DFT results

Q: What does PBEsol + spin-orbit coupling give for Nb5Sb4 (I4/m)?
A: The plasma energy is 2.7 eV, the root mean square Fermi speed is 0.33 ×10⁶ m/s, the states of both spins at Fermi level is 0.51 per eV per atom, the electron phonon coupling lambda is 0.30, the transport electron phonon coupling is 0.31 and the phonon energy below which half of the transport coupling lies is 18 meV.

Task: estimate the r²SCAN + spin-orbit coupling result for hole transport in Zn2Sn2As3P (C2) (remark: The undoped crystal's own electrons and holes change the coefficient by 10 μV/K or more up to 10¹⁸ per cm³ at 600 K and up to 10¹⁹ at 900 K, and the second set's often at heavier doping and lower temperature too. Those values hang on the gap, and on giving electrons and holes the same relaxation time. r2SCAN usually makes a gap too narrow. HSE06 gives these bands a gap of 0.95 eV).
Answer: Seebeck coefficient at 300 K (doping 1e+18 per cm³) 420 μV/K, Seebeck coefficient at 300 K (doping 1e+19 per cm³) 240 μV/K, Seebeck coefficient at 300 K (doping 1e+20 per cm³) 105 μV/K and Seebeck coefficient at 300 K (doping 1e+21 per cm³) 40 μV/K

Q: What does r2SCAN give for Ba2Ge (Pnma) (remark: may be too low, without LO-TO splitting)?
A: The highest phonon frequency is 145 cm-1.

Task: estimate the r2SCAN result for BaBiBO4 (P2_1/m) (at 300 K).
Answer: median speed (heat carriers along the worst direction) 1.0 km/s and median lifetime (heat carriers along the worst direction) 7.2 ps

Task: estimate the r²SCAN + spin-orbit coupling result for Cu3AuS2 (P1) (remark: The undoped crystal's own electrons and holes change the coefficient by 10 μV/K or more up to 10¹⁸ per cm³ at 600 K and up to 10¹⁹ at 900 K, and the second set's often at heavier doping and lower temperature too. Those values, of which some even have their sign reversed, hang on the gap, and on giving electrons and holes the same relaxation time. r2SCAN usually makes a gap too narrow. HSE06 gives these bands a gap of 1.12 eV).
Answer: undoped Seebeck coefficient (third, 300 K) 272 μV/K, undoped Seebeck coefficient (third, 600 K) 23 μV/K and undoped Seebeck coefficient (third, 900 K) -43 μV/K

Task: estimate the r2SCAN result for Ni3Ge4 (C2/m).
Answer: electron phonon coupling lambda 0.41, three lowest branches share of lambda 31 %, superconducting temperature 0.35 K, superconducting temperature anisotropic 0.45 K, superconducting temperature by McMillan's formula 0.41 K and superconducting temperature by Allen and Dynes formula 0.42 K

Task: estimate the r2SCAN result for NaGeO(AsO4) (C2/c) (at 300 K).
Answer: median free path (heat carriers) 25 nm, median speed (heat carriers) 3.5 km/s and median lifetime (heat carriers) 5.8 ps

Task: estimate the r2SCAN result for hexagonal InGaO3 (P6_3/mmc).
Answer: vibrational free energy (50 K) 66 meV/atom, vibrational free energy (100 K) 65 meV/atom, vibrational free energy (200 K) 57 meV/atom, vibrational free energy (298 K) 41 meV/atom, vibrational free energy (600 K) -43 meV/atom and vibrational free energy (1000 K) -209 meV/atom

Task: estimate the r2SCAN result for orthorhombic Ca2Sn (at 600 K).
Answer: frequency below which heat is carried (50%) 39 cm-1 and frequency below which heat is carried (90%) 112 cm-1

Q: What does HSE06 give for clinopyroxene CaMgGe2O6?
A: The electronic permittivity is 3.05, the refractive index is 1.75, the birefringence is 0.042, the reflectance below the gap is 0.074 and the electronic polarisability is 11.9 Å³ per formula unit.

Task: estimate the r²SCAN+U result for Ba2YFe3O8 (P4/mmm) (at 600 K).
Answer: frequency below which heat is carried (50%) 76 cm-1 and frequency below which heat is carried (90%) 350 cm-1

Task: estimate the r²SCAN and r²SCAN+rVV10 result for Tl3BSe3 (P21/m).
Answer: highest polar longitudinal frequency 729 cm-1

Task: estimate the HSE06 + spin-orbit coupling result for conduction electrons in SiTe (Cmc2_1).
Answer: Seebeck coefficient at 300 K (doping 1e+18 per cm³) -418 μV/K, Seebeck coefficient at 300 K (doping 1e+19 per cm³) -227 μV/K, Seebeck coefficient at 300 K (doping 1e+20 per cm³) -74 μV/K and Seebeck coefficient at 300 K (doping 1e+21 per cm³) -29 μV/K

Q: What does PBEsol + spin-orbit coupling give for Co2PdTe4 (Fd-3m)?
A: The highest phonon energy is 32 meV.

Q: What does r²SCAN + spin-orbit coupling give for conduction electrons in SrWON2 (P1) (remark: The undoped crystal's own electrons and holes change the coefficient by 10 μV/K or more up to 10¹⁹ per cm³ at 900 K, and the second set's often at heavier doping and lower temperature too. Those values hang on the gap, and on giving electrons and holes the same relaxation time. r2SCAN usually makes a gap too narrow. HSE06 gives these bands a gap of 1.41 eV)?
A: The Seebeck coefficient at 900 K (doping 1e+18 per cm³) is -294 μV/K, the Seebeck coefficient at 900 K (doping 1e+19 per cm³) is -451 μV/K, the Seebeck coefficient at 900 K (doping 1e+20 per cm³) is -272 μV/K and the Seebeck coefficient at 900 K (doping 1e+21 per cm³) is -85 μV/K.

Task: estimate the r2SCAN result for ThCN (C2/m).
Answer: electronic permittivity 6.55, ionic permittivity 12.9, refractive index 2.56, birefringence 0.140, reflectance below the gap 0.192 and electronic polarisability 7.89 Å³ per formula unit